First-principles data

We ran HSE06 on Th3P4-type La$_3$Te$_4$ (r2SCAN structure) (remark: without dispersion, so weakly bound layers or chains may lie too far apart) and found that its mean Fermi velocity is 3.17 ×10⁵ m/s.

When the reaction [C4H7O]* + Hf(NMe2)4 → NMe2* + [C4H7O]Hf(NMe2)3* (Hf(NMe2)4 = tetrakis(dimethylamido)hafnium) at a full inhibitor layer of butanal (bound by butanal → C4H7O* + ½ H2; 5.6 per nm²) on bare TiN(100) surface (1.78 nm² cell) is calculated with r²SCAN+rVV10 (remark: not checked against measurements; from a constrained structure, not a true saddle), the transition-state energy (relative to the separated reactants) is 2.77 eV and the activation barrier (from the adsorbed state) is 3.44 eV.

When the band of the in-plane vibration of H bonded to three Co (the 4th highest in wavenumber of 4 such; 6 modes per cell) on Co(0001), with a full layer of H in fcc hollows (0.8 nm² cell) is calculated with rev-vdW-DF2 (remark: not checked against measurements), the infrared intensity (per cell, field normal to the surface) is 0.0 km/mol.

We ran B2GP-PLYP-D3(BJ)//ωB97X-D3(BJ) on the gas-phase dissociation ZrCp(NMe2)3 → ZrCp(NMe2)2 + NMe2 (remark: not checked against measurements) and found that its bond dissociation energy at 0 K is 3.67 eV.